Simulation summary

* gaseous SnCl3(NC4H8), name: trichloro(pyrrolidino)tin: binary-encounter-Bethe (BEB) theory on Hartree-Fock orbitals with an ωB97M-V threshold (remark: not checked against measurements) total cross section for ionization by electron impact at 10 eV 0.164 Å², total cross section for ionization by electron impact at 12 eV 0.468 Å², total cross section for ionization by electron impact at 15 eV 2.40 Å², total cross section for ionization by electron impact at 20 eV 7.73 Å², total cross section for ionization by electron impact at 30 eV 15.5 Å², total cross section for ionization by electron impact at 50 eV 22.0 Å²
* aqueous-phase ligand exchange [Zn(C$_2$H$_4$NO$_2$)(H$_2$O)$_4$]⁺ + C$_2$H$_4$NO$_2$⁻ → [Zn(C$_2$H$_4$NO$_2$)$_2$(H$_2$O)$_2$] + 2 H$_2$O, ligand, in any protonation state: glycinate: LC-ωPBE-D3(BJ)/SMD//B3LYP-D4 with no outer waters (remark: the same calculation in ωB97M-V/SMD missed its lab check; the method's mean absolute error on like measurements is 8.8 log units) base-10 logarithm of the binding constant K at 25 °C 12.4
* amorphous Si3N4 with 4.3 NH2 and 4.3 NH per nm², RuO4 adsorbed on a full inhibitor layer of HCOOH (bound by HCOOH + NH2* → CHO2* + NH3; 4.3 per nm²), less one molecule per cell,, 1.16 nm² cell, gas at 10 Pa: transition-state theory on r²SCAN+rVV10 (remark: not checked against measurements; one patch of a glass that a learned potential made; the slab has a lower form; with estimated vibrations) log10(θ) at adsorption-desorption equilibrium for the intact molecule, 250 °C, reactions ignored -5.8
* bare molybdenum(110), reaction Ru(EtCp)2 → C14H17Ru* + H* (by C-H scission; Ru(EtCp)2 = bis(ethylcyclopentadienyl)ruthenium) at a full inhibitor layer of (dimethylamino)trimethylsilane (bound by SiMe3(NMe2) → SiC5H14N* + ½ H2; 2.0 per nm²), at a gas pressure of 10 Pa, in a 1.54 nm² simulation cell: transition-state theory on rev-vdW-DF2//r²SCAN+rVV10 (remark: not checked against measurements; the inhibitors move aside, over an unknown barrier; with estimated vibrations) k$_B$ T² d ln k/dT for the reaction from the adsorbed state at 250 °C 1.13 eV, log10 k$_{fwd}$ (k$_{fwd}$ in s⁻¹, adsorbed reactant) at 250 °C 2.0, decadic logarithm of the reverse reaction rate constant, k in s⁻¹, at 250 °C 3.7, log10 of the probability of reaction per gas-surface collision at 250 °C -10.9
* parallel-stacked 3-layer WSe$_2$ with an AbA BcB AbA sequence, registry given bottom first, anions in caps: r²SCAN+rVV10 (remark: not checked against measurements) zone-center VBM energy with the top-side vacuum level set to zero -5.096 eV, fraction of the VBM state localized on layer 1 from the bottom 20 %, fraction of the VBM state localized on layer 2 from the bottom 60 %, fraction of the VBM state localized on layer 3 from the bottom 20 %, CBM energy at 0.53 of the distance from Γ to K, referenced to the top-surface vacuum level -3.722 eV, layer-projected weight of the conduction band minimum (CBM) on layer 1 from the bottom 29 %
* amorphous InGaZnO4, In atom (bonded to 5 O at 2.09 to 2.24 Å), defect-free, quenched sample 7: LAK on r²SCAN geometries (remark: such values missed their lab check, which had only other elements; a learned potential made the glass) ¹¹⁵In quadrupole coupling C_Q (eQV_zz/h) -154 MHz
* wurtzite AlN with Sr on 12.5% of the cation sites and Ge on 12.5% of the cation sites, stress-free, one quasi-random Al36Sr6Ge6N48 cell: HSE (remark: the same calculation in r2SCAN+rVV10 missed its lab check) ε$_{xx}$^∞ (x ⊥ c) 4.56, ε$_∞$,∥ 4.64
* dissociation of adsorbed SiI$_2$ into SiI* and I* on Si-terminated NbSi$_2$(10$\bar{1}$2): RPBE//rev-vdW-DF2 transition-state level on the energy profile, with the gas-phase reactant as zero -1.41 eV
* H$_3$O⁺-promoted hydrolysis of the Si–N bond of the Si3N4 model cluster Si(NH$_2$)$_2$(OH)-NH$_2$ in water, extra explicit waters: 3, etchant: 1 M, mechanism: associative, path: alternative to the lowest found: ωB97M-V/C-PCM//B3LYP-D4 (remark: this method missed its lab check; a structure keeps a stray imaginary mode; ωB97M-V's Si-N barriers are far below those from measured etch rates) Gibbs free energy barrier at 25 °C (largest rise from the reactants or any preceding minimum) 28.8 kJ mol⁻¹
* amorphous HfO$_2$ surface bearing 6.7 OH groups per nm², reaction C5H13O2Si* + H* → C3H8 + C2H6O2Si* at a full inhibitor layer of trimethoxy(propyl)silane (bound by Si(nPr)(OMe)3 + H* → SiC5H13O2* + CH4O; 2.5 per nm²), lateral cell area: 1.19 nm²: transition-state theory on rev-vdW-DF2//r²SCAN+rVV10 (remark: r2SCAN+rVV10 missed its lab check on layers' densities and losses; one patch of a glass that a learned potential made; with estimated vibrations) 250 °C rate constant in the forward direction, as log10(k/s⁻¹) -5.6
* T-phase (P4mm) BaTiO$_3$ (001) layer between two grounded Ag (001) contacts, 16 cation layers, TiO$_2$-terminated bottom and BaO-terminated top, fcc Ag strained to match the film, abrupt interfaces, single domain, polarization up after spontaneous reversal from down: TASK on r²SCAN+rVV10 geometries (remark: the same calculation in HSE06 missed its lab check; carriers spilled into the film in r2SCAN+rVV10, so barriers and fields reflect a pinned band edge, not the interface) electron barrier Φ$_e$ at the interface with negative bound polarization charge -0.08 eV, electron Schottky barrier height with polarization pointing toward the interface -0.06 eV, hole SBH at the interface on the tail side of the polarization vector 2.70 eV, hole Schottky barrier height with polarization pointing toward the interface 2.69 eV
* H on O's site in a stack of amorphous SiO2 between Mo(110) electrodes with 1.8 more O per nm², 9.2 Å from the electrode's outer plane at interface 1, in the amorphous SiO2, at a site bonded to 2 Si, 8.9×10¹³ per cm²: r²SCAN (remark: one site in one model; includes a wider rearrangement of the stack; not checked against measurements) formation energy at the metal gate Fermi level, chemical potentials from H$_2$ and O$_2$ molecules 6.42 eV
* Ti(CH3CH(CH3)O)3(NH2) adsorbed on N/Ti-terminated TiN(100): rev-vdW-DF2 smallest bond length between Ti of the adsorbate and N of the surface 1.91 Å, shortest Ti_ads–Ti_surf distance 2.90 Å, smallest bond length between O of the adsorbate and Ti of the surface 2.09 Å, smallest bond length between N of the adsorbate and Ti of the surface 2.23 Å, carbon–carbon bond length in the adsorbate 1.53 Å, max. Ti-O bond length (adsorbate) 2.00 Å
* clean (0001) surface of cobalt, O atom (in MoO2; bonded to Mo, and to 3 Co of the surface) of the adsorbed product of the step MoO2Cl* → MoO2* + Cl* (earlier: MoO2Cl2 dissociates at its bond to Cl), at a coverage of 1.19/nm²: r²SCAN ΔSCF on r²SCAN+rVV10 geometries (remark: not checked against measurements; the product may have lower forms) O 1s CLS vs. Mo-bonded O in gas-phase MoO$_2$Cl$_2$ (WF of the adsorbate-free surface added) -3.07 eV, initial-state part of BE(O 1s) + Φ(adsorbate-free surface) − BE(1s of Mo-bonded O in MoO$_2$Cl$_2$ gas) -0.12 eV, core-hole screening part of the O 1s CLS relative to O bonded to Mo in an isolated MoO$_2$Cl$_2$ molecule, with the pre-adsorption surface work function added to the binding energy -2.95 eV
* Mg$_5$Tl$_2$ (No. 72), r²SCAN geometry, c < a < b setting: r²SCAN + SOC + Boltzmann transport with a constant mean free path (remark: the same calculation in r2SCAN missed its lab check) apparent Hall density at T = 295 K based on the magnitude of the average R$_H$ 2.86 ×10²² cm⁻³, Hall mobility μ$_H$ at 295 K per nanometer of mean free path 1.24 cm²/(V s)
* Al(CH$_3$)Cl* dissociation into AlCl* and CH$_3$* on the Al-terminated θ-CuAl$_2$(001) surface: optB88-vdW//rev-vdW-DF2 (remark: the same calculation in rev-vdW-DF2 missed its lab check) E$_{TS}$ − E$_{IS}$, with the adsorbed reactant as initial state 0.63 eV
* bare tungsten(110), reaction [C5H7O2]* + MoCl5 → Cl* + [C5H7O2]MoCl4* at a full inhibitor layer of acetylacetone (enol) (bound by Hacac → C5H7O2* + ½ H2; 2.7 per nm²), at a gas pressure of 10 Pa, in a 1.48 nm² simulation cell: transition-state theory on r²SCAN+rVV10 (remark: not checked against measurements; a lower path may exist; from a constrained structure, not a true saddle; other bonds change too; the top may be a constrained point on the way into the layer; with estimated vibrations) decadic logarithm of the reverse reaction rate constant, k in s⁻¹, at 400 °C 5.0
* T-phase (P4mm) PbTiO$_3$ (001) layer between two grounded Pt (001) contacts, 17 cation planes thick, ending in PbO, fcc Pt strained to fit the film, abrupt single-domain model, with Sr in place of all the outermost cations at its top interface, polarized away from the top interface: TASK on r²SCAN+rVV10 geometries (remark: the same calculation in HSE06 missed its lab check) electron barrier Φ$_e$ at the interface with negative bound polarization charge 1.95 eV, electron Schottky barrier height with polarization pointing toward the interface 1.06 eV, hole SBH at the interface on the tail side of the polarization vector 0.58 eV, hole Schottky barrier height with polarization pointing toward the interface 1.47 eV
* gas-phase dissociative ionization e⁻ + ZnH(OSiMe3) → ZnH + OSiMe3⁺ (rearranged) + 2 e⁻: ωB97M-V//ωB97X-D3(BJ) (remark: not checked against measurements) thermodynamic threshold (T = 0 K) 10.52 eV
* gas-phase reaction TeMe(hmds) → TeMe + hmds, hmds: bis(trimethylsilyl)amido: PBE0-D3(BJ) (remark: not checked against measurements; spin-orbit coupling is treated only roughly) bond dissociation enthalpy (BDE) at 298 K 233.4 kJ mol⁻¹, ΔS$_{rxn}$ at 298 K and 1 bar 197 J/(mol K)
* CCHCHCHC* → CHCHCHC* + C* on Ru(10$\bar{1}$1): rev-vdW-DF2 C···C distance in the TS, breaking bond 2.12 Å, abs(ν$_{imag}$) at the TS, rigid slab 363 cm-1, q$_{ads}$(TS), net Bader charge -1.27 e, zero-point energy correction to the forward activation energy -0.07 eV
* alpha-quartz SiO2 (P3221), N migration by the vacancy mechanism, path: the lowest for long-range travel along one line, on O's site, paired with a vacancy of O, charge -1: GGA-PBEsol (remark: a rival form or path lies close; not checked against measurements) lowest eigenvalue of the saddle-point elastic dipole tensor relative to the orientation-averaged ground state (positive for lattice expansion) -14.5 eV, intermediate principal value of the saddle-point elastic dipole tensor relative to the orientation-averaged ground state (positive = expansive) 2.3 eV, maximum eigenvalue of the elastic dipole difference P$_{saddle}$ − ⟨P$_{gs}$⟩, with ⟨ ⟩ the average over orientations (positive = expansive) 7.0 eV
* hydroxylated bixbyite In2O3(111), with 3.4 bridging OH per nm², band of the In-O stretch of OH bonded to Hf and In (mixed with the skeletal bend at Hf bonded to three Cl and two O; skeletal bend at OH bonded to three In; one mode per cell) at the reacting site after the step O-H* + HfCl4 → O-HfCl3* + HCl, 1.8 nm² cell: rev-vdW-DF2 (remark: not checked against measurements; noisy force constants; the product may have lower forms; less sure, as it couples to atoms that were held) out-of-plane IR intensity per cell 12 km/mol
* copper (No. 225), (111) cleavage through a layer of substitutional Li on Cu sites, 4.52 Li atoms/nm² (1 per 4 primitive surface cells), charge-neutral supercell, cleaved between atomic layers 2.06 Å apart: PBEsol on rescaled r²SCAN geometries (remark: the same calculation in r2SCAN missed its lab check) change in relaxed cleavage energy per lithium atom (energy of segregation from the crystal to the cleaved surface, negative means embrittlement) -0.39 eV, relative change in relaxed work of separation with respect to the pure crystal -8.7 %